Computed values

Q: What does PBEsol give for CuSnSb2 (space group I-42d) (at 1.5 GPa)?
A: The volume is 28.3 Å³/atom.